[rev-vdW-DF2 on r2SCAN+rVV10 geometries] amorphous phase of ZnSnO3, reaction Zn-O + H2 → Zn-H + H-O of one molecule with one Zn-O bond, one typical reaction site, bond length 1.99 Å, first shell of the attacked Zn: 4 O, of the leaving O: 4 Zn at 90°, 109° and 113° to the bond (remark: not checked against measurements; a learned potential made the glass; the search is unsure in glasses with a metal): energy of the molecule beside the bond before it reacts (relative to the free gas and the empty glass) = 1.30 eV
[PBE0-D3(BJ) on r2SCAN+rVV10 geometries] hydrogenated amorphous silicon carbide (a-SiC:H, 42 at.% H, Si40C44H60 cell), reaction Si-H + HBr → Si-Br + H2 of one molecule with one Si-H bond, one 1.5 Å bond chosen for a low-energy saddle point, first coordination shell 1 H + 3 C around the attacked Si and 1 Si around the leaving H (remark: not checked against measurements; the glass is a bond-switching model): energy of the molecule beside the bond before it reacts (relative to the free gas and the empty glass) = -0.36 eV
[r2SCAN+rVV10] amorphous GeSe2, reaction Ge-Se + HF → Ge-F + H-Se of one molecule with one Ge-Se bond, at one 2.56 Å bond picked for a low transition state, with the attacked Ge bonded to 2 Se, and the leaving Se to 2 Ge at an angle of 111° to the bond (remark: not checked against measurements; a learned potential made the glass): energy of the molecule beside the bond before it reacts (relative to the free gas and the empty glass) = -0.15 eV
[r2SCAN on r2SCAN+rVV10 geometries] amorphous silicon nitride with excess silicon and 13 at.% incorporated H (SiN:H, simulated as Si52N56H16), reaction Si-H + HCl → Si-Cl + H2 of one molecule with one Si-H bond, at one 1.5 Å bond picked for a low transition state and for a low product, with the attacked Si bonded to 1 H, 2 N and 1 Si, and the leaving H to 1 Si (remark: not checked against measurements; the glass is a bond-switching model): energy of the molecule beside the bond before it reacts (relative to the free gas and the empty glass) = -0.08 eV
[r2SCAN on r2SCAN+rVV10 geometries] amorphous phase of As2Se3, reaction Se-Se + HCl → Se-Cl + H-Se of one molecule with one Se-Se bond, typical single bond, r = 2.35 Å, attacked Se (1 Se, 1 As), leaving Se (1 Se, 1 As, 103° to the bond) (remark: not checked against measurements; a learned potential made the glass): energy of the molecule beside the bond before it reacts (relative to the free gas and the empty glass) = 0.11 eV